{"formula": "O vacancy near the interface of amorphous Al2O3 on bixbyite In2O3(001)", "case": "layer: amorphous Al2O3, distance from interface 2: 1.9 Å, bonded atoms: 3 Al", "xc": "r2SCAN", "remark": "one site in one model; shallow levels aren't counted; a lower structure may be missing", "charge state q of lowest formation energy for E_F from VBM to CBM of bixbyite In2O3 [e]": 2}
{"formula": "chlorine at a Σ = 17 (410)[001] symmetrical tilt boundary in an fcc copper bicrystal", "case": "A = 0.79 nm² per solute", "xc": "RPBE", "remark": "only its sign in r2SCAN was checked against measurements", "Rice-Wang strengthening energy per solute atom (positive = strengthening, negative = embrittling), solute left at its as-cleaved site [eV]": -2.68}
{"formula": "a-In–Ga–Zn–O with cation ratio In:Ga:Zn = 1:3:6", "case": "O atom (bonded to 1 In, 1 Ga and 2 Zn; 2.48 Å from the defect) at interstitial H (charge -1; as H on metal; nearest metals Ga at 1.6 Å, Zn at 1.9 Å, Ga at 2.5 Å, Zn at 3.2 Å and Zn at 3.5 Å)", "xc": "r2SCAN", "remark": "such values missed their lab check; a learned potential made the glass; usually not the lowest form at this charge", "¹⁷O quadrupole coupling constant (C_Q) [MHz]": 3.43, "electric-field-gradient (EFG) asymmetry η": 0.60}
{"formula": "InGaZnO4", "sg": "P2/m", "case": "W on In's site next to a vacancy of Ga, Ga and Zn ordered in rows, charge +2, spin 1, on the In site with 6 O at a mean 2.19 Å, about C1 symmetry", "xc": "HSE06", "spin population summed over all Ga atoms [electrons]": -0.01, "spin population summed over all In atoms [electrons]": 0.00, "spin population summed over all O atoms [electrons]": 1.98, "spin population summed over all W atoms [electrons]": 0.00, "spin population summed over all Zn atoms [electrons]": 0.04}